At the PET-MAD-S 1.6 (machine-learned potential) level, SrCaAg2 (Fm-3m) shows a lowest zone-center optical phonon frequency (negative if imaginary) of 61.23 cm^-1.

At the revTPSS level, Zn2Be2S3Te (#38) (P = 4 GPa) shows a theoretical energy band gap of 1.72 eV.